First-principles data

bilayer of H-WSTe (Te-W-S from the bottom) on WSe2 in AbA AbA stacking, atomic planes listed from the bottom, A/B/C for anions, layers strained to share one in-plane unit cell by optB86b-vdW (remark: not checked against measurements) → electrostatic potential jump from the vacuum below to the vacuum above -1337.3 mV
an antiparallel bilayer of PtSe2 on SnS2 midway between AbC AcB and AbC BaC stacking, sites lettered from the bottom, anions in capitals, strained to a common lattice by HSE06-D3(BJ) on r2SCAN+rVV10 geometries (remark: not checked against measurements) → electrostatic potential jump from the vacuum below to the vacuum above -44.7 mV
bilayer of MoSSe (Se-Mo-S from the bottom) on WSe2 midway between AbA BaB and AbA CbC stacking, atomic planes listed from the bottom, A/B/C for anions, layers strained to share one in-plane unit cell by optB86b-vdW (remark: not checked against measurements) → electrostatic potential jump from the vacuum below to the vacuum above -770.1 mV
stack of α-In2Se3-type Ga2Se3 (fourfold side up), α-In2Se3-type Ga2Se3 (fourfold side down) and α-In2Se3-type Ga2Se3 (fourfold side up) (bottom to top) in AcBbA BcCaB CbAaC stacking, bottom-up stacking notation, uppercase anions by HSE06-D3(BJ) on r2SCAN+rVV10 geometries (remark: not checked against measurements) → electrostatic potential jump from the vacuum below to the vacuum above 1346.6 mV, perpendicular 2D polarization P⊥ (positive from bottom to top) 11.923 pC/m
a bilayer of WSSe (Se-W-S from the bottom) on MoSSe (Se-Mo-S from the bottom) in AbA BcB stacking, sites lettered from the bottom, anions in capitals, strained to a common lattice by optB86b-vdW (remark: not checked against measurements) → electrostatic potential jump from the vacuum below to the vacuum above -1396.7 mV, frequency of the shearing vibration between rigid layers 16.3 1/cm, ω_LBM (rigid layers) 29.7 1/cm
vdW heterobilayer (top layer ZrS2, bottom layer GaSe, parallel alignment, AbbA BcA stacking), atomic planes listed from the bottom, A/B/C for anions, layers strained to share one in-plane unit cell by optB86b-vdW (remark: not checked against measurements) → electrostatic potential jump from the vacuum below to the vacuum above -74.0 mV, frequency of the shearing vibration between rigid layers 16.3 1/cm, ω_LBM (rigid layers) 33.4 1/cm
stack of MoS2, MoS2 and WS2 (bottom to top) in AbA BcB CaC stacking, atomic planes listed from the bottom, A/B/C for anions, layers strained to share one in-plane unit cell by HSE06-D3(BJ) on r2SCAN+rVV10 geometries (remark: not checked against measurements) → electrostatic potential jump from the vacuum below to the vacuum above -75.7 mV, perpendicular 2D polarization P⊥ (positive from bottom to top) -0.670 pC/m
few-layer MoS2 (N = 3) in the AbA BaB AbA configuration, bottom-up stacking notation, uppercase anions by HSE06-D3(BJ) on r2SCAN+rVV10 geometries (remark: not checked against measurements) → electrostatic potential jump from the vacuum below to the vacuum above 0.0 mV, perpendicular 2D polarization P⊥ (positive from bottom to top) 0.000 pC/m
a parallel bilayer of WSi2N4 on MoSi2N4 midway between AbBcBbA BcCaCcB and AbBcBbA CaAbAaC stacking, sites lettered from the bottom, anions in capitals, strained to a common lattice by optB86b-vdW (remark: not checked against measurements) → electrostatic potential jump from the vacuum below to the vacuum above 1.6 mV
a parallel bilayer of SnSe2 on HfSe2 in AbC BcA stacking, sites lettered from the bottom, anions in capitals, strained to a common lattice by rev-vdW-DF2 (remark: not checked against measurements) → electrostatic potential jump from the vacuum below to the vacuum above -110.7 mV, frequency of the shearing vibration between rigid layers 10.8 1/cm, ω_LBM (rigid layers) 26.5 1/cm
bilayer of GaSe-type Ga2SSe (Se-Ga-Ga-S from the bottom) on H-MoTe2 midway between AbA BaaB and AbA CbbC stacking, atomic planes listed from the bottom, A/B/C for anions, layers strained to share one in-plane unit cell by HSE06-D3(BJ) on r2SCAN+rVV10 geometries (remark: not checked against measurements) → electrostatic potential jump from the vacuum below to the vacuum above -170.4 mV
bilayer of α-In2Se3-type Ga2S3 (fourfold side down) in AbBcA CbBaC stacking, bottom-up stacking notation, uppercase anions by optB86b-vdW (remark: not checked against measurements) → electrostatic potential jump from the vacuum below to the vacuum above -2813.5 mV, frequency of the shearing vibration between rigid layers 15.7 1/cm, ω_LBM (rigid layers) 28.7 1/cm
an antiparallel bilayer of PtSe2 on HfS2 in AbC AcB stacking, sites lettered from the bottom, anions in capitals, strained to a common lattice by HSE06-D3(BJ) on r2SCAN+rVV10 geometries (remark: not checked against measurements) → electrostatic potential jump from the vacuum below to the vacuum above -45.0 mV
AbC BaC structure of the antiparallel (AP) bilayer with PtSe2 above HfSe2, atomic planes listed from the bottom, A/B/C for anions, layers strained to share one in-plane unit cell by optB86b-vdW (remark: not checked against measurements) → electrostatic potential jump from the vacuum below to the vacuum above -190.1 mV, frequency of the shearing vibration between rigid layers 11.7 1/cm, ω_LBM (rigid layers) 25.2 1/cm
antiparallel bilayer of SnS2 on H-MoTe2 in AbA CbA stacking, atomic planes listed from the bottom, A/B/C for anions, layers strained to share one in-plane unit cell by HSE06-D3(BJ) on r2SCAN+rVV10 geometries (remark: not checked against measurements) → electrostatic potential jump from the vacuum below to the vacuum above -44.0 mV
bilayer of α-In2Se3-type In2S3 (fourfold side down) in AbBcA BaAcB stacking, bottom-up stacking notation, uppercase anions by rev-vdW-DF2 (remark: not checked against measurements; rough, as the gap is nearly or fully closed; a layer's own planes slip at some shifts, so it may keep its form only by symmetry) → electrostatic potential jump from the vacuum below to the vacuum above -2561.1 mV, frequency of the shearing vibration between rigid layers 15.3 1/cm, ω_LBM (rigid layers) 26.4 1/cm
2L BN (parallel, Ab/Bc), -2% in-plane biaxial strain, sites labeled bottom to top, uppercase for anions and lowercase for cations by HSE06-D3(BJ) on r2SCAN+rVV10 geometries (remark: not checked against measurements) → electrostatic potential jump from the vacuum below to the vacuum above 98.7 mV
5-layer stack of GaS in AbbA BccB CaaC AbbA BccB stacking, bottom-up stacking notation, uppercase anions by HSE06-D3(BJ) on r2SCAN+rVV10 geometries (remark: not checked against measurements) → electrostatic potential jump from the vacuum below to the vacuum above -28.0 mV, perpendicular 2D polarization P⊥ (positive from bottom to top) -0.248 pC/m
an antiparallel bilayer of PtS2 on H-MoTe2 in AbA BaC stacking, sites lettered from the bottom, anions in capitals, strained to a common lattice by optB86b-vdW (remark: not checked against measurements) → electrostatic potential jump from the vacuum below to the vacuum above -326.0 mV, frequency of the shearing vibration between rigid layers 16.7 1/cm, ω_LBM (rigid layers) 28.6 1/cm
a parallel bilayer of H-MoTe2 in AbA BcB stacking, at -2% biaxial strain, sites lettered from the bottom, anions in capitals by rev-vdW-DF2 (remark: not checked against measurements) → electrostatic potential jump from the vacuum below to the vacuum above -47.0 mV, frequency of the shearing vibration between rigid layers 15.5 1/cm, ω_LBM (rigid layers) 24.2 1/cm, valence band splitting at the K point (top two bands) 56 meV, interlayer electrostatic potential difference (top minus bottom, averaged over each layer's atoms) -43.4 mV
antiparallel bilayer of SnS2 on HfS2 midway between AbC AcB and AbC BaC stacking, atomic planes listed from the bottom, A/B/C for anions, layers strained to share one in-plane unit cell by rev-vdW-DF2 (remark: not checked against measurements) → electrostatic potential jump from the vacuum below to the vacuum above -8.4 mV
antiparallel bilayer of boron phosphide on WS2 in AbA Cb stacking, atomic planes listed from the bottom, A/B/C for anions, layers strained to share one in-plane unit cell by optB86b-vdW (remark: not checked against measurements) → electrostatic potential jump from the vacuum below to the vacuum above 227.3 mV, frequency of the shearing vibration between rigid layers 29.3 1/cm, ω_LBM (rigid layers) 56.9 1/cm
antiparallel SnS2/GaS heterobilayer with AbbA AcB stacking (SnS2 on top), atomic planes listed from the bottom, A/B/C for anions, layers strained to share one in-plane unit cell by optB86b-vdW (remark: not checked against measurements) → electrostatic potential jump from the vacuum below to the vacuum above -26.7 mV
parallel heterobilayer of SnSe2 on GaSe with AbbA CaB stacking, atomic planes listed from the bottom, A/B/C for anions, layers strained to share one in-plane unit cell by rev-vdW-DF2 (remark: not checked against measurements) → electrostatic potential jump from the vacuum below to the vacuum above -28.7 mV, frequency of the shearing vibration between rigid layers 13.6 1/cm, ω_LBM (rigid layers) 24.5 1/cm
bilayer of H-WSTe (S-W-Te from the bottom) on MoSe2 in AbA BcB stacking, atomic planes listed from the bottom, A/B/C for anions, layers strained to share one in-plane unit cell by HSE06-D3(BJ) on r2SCAN+rVV10 geometries (remark: not checked against measurements) → electrostatic potential jump from the vacuum below to the vacuum above 1431.6 mV
an antiparallel bilayer of SnSe2 in AbC AcB stacking, at -4% biaxial strain, sites lettered from the bottom, anions in capitals by HSE06-D3(BJ) on r2SCAN+rVV10 geometries (remark: not checked against measurements) → electrostatic potential jump from the vacuum below to the vacuum above 5.0 mV
an antiparallel bilayer of GaS on H-MoTe2 in AbA AccA stacking, sites lettered from the bottom, anions in capitals, strained to a common lattice by optB86b-vdW (remark: not checked against measurements) → electrostatic potential jump from the vacuum below to the vacuum above 8.8 mV
a bilayer of MoSSe (Se-Mo-S from the bottom) on MoSe2 in AbA AbA stacking, sites lettered from the bottom, anions in capitals, strained to a common lattice by optB86b-vdW (remark: not checked against measurements) → electrostatic potential jump from the vacuum below to the vacuum above -736.4 mV
bilayer of GaSe-type In2SSe (Se-In-In-S from the bottom) on InSe in AbbA AccA stacking, atomic planes listed from the bottom, A/B/C for anions, layers strained to share one in-plane unit cell by optB86b-vdW (remark: not checked against measurements) → electrostatic potential jump from the vacuum below to the vacuum above -232.5 mV
untwisted double-layer MoSe2 with staggered AbA BcB stacking order, -2% in-plane biaxial strain, sites labeled bottom to top, uppercase for anions and lowercase for cations by optB86b-vdW (remark: not checked against measurements) → electrostatic potential jump from the vacuum below to the vacuum above -44.3 mV, frequency of the shearing vibration between rigid layers 17.0 1/cm, ω_LBM (rigid layers) 28.7 1/cm, valence band splitting at the K point (top two bands) 48 meV, interlayer electrostatic potential difference (top minus bottom, averaged over each layer's atoms) -41.4 mV
antiparallel bilayer of H-WTe2 on H-MoTe2 in AbA AcA stacking, atomic planes listed from the bottom, A/B/C for anions, layers strained to share one in-plane unit cell by rev-vdW-DF2 (remark: not checked against measurements) → electrostatic potential jump from the vacuum below to the vacuum above 21.1 mV
antiparallel bilayer of CdI2-type CaCl2 on InSe in AbbA AcB stacking, atomic planes listed from the bottom, A/B/C for anions, layers strained to share one in-plane unit cell by rev-vdW-DF2 (remark: not checked against measurements) → electrostatic potential jump from the vacuum below to the vacuum above 72.7 mV